Computed values

1. Ge2N2O [Imm2], +3% uniaxial strain along [010], other dimensions held: GGA-PBE theoretical electronic band gap 2.21 eV
2. ZrWO5 [I4mm], at 3 GPa: GGA-PBE volume per atom 19.2 Å3/atom